When tetragonal RuReO₄ (space group #109) is calculated with DFT (r2SCAN), the density is 9.08 g/cm³, the energy above competing phases is 85 meV/atom, the cohesive energy is 5.59 eV/atom and the states at Fermi level is 0.53 per eV per atom.
When trigonal K₂Be₂Ir₂O₉ (space group #164) is calculated with DFT (r2SCAN), the density is 5.54 g/cm³, the energy above competing phases is 146 meV/atom and the cohesive energy is 4.74 eV/atom.